Calculated properties

According to DFT-PBEsol, ordered MgHfPt₂Sb₀.₅As₁.₅ in C2 has a mixing enthalpy with respect to I-42d MgHfPt₂Sb₂ and I-42d MgHfPt₂As₂ of 12.20 meV atom⁻¹.